Simulation summary

| Crystal | Case | Theory | Remark | Thermodynamically stable charge state for all Fermi levels in the gap of amorphous In₂O₃ [e] |
|---|---|---|---|---|
| V_O with added Cl near the a-HfO₂/a-In₂O₃ interface | at a depth of 1.3 Å in amorphous In₂O₃ from interface 1 | HSE | one site in one model; shallow levels aren't counted | 1 |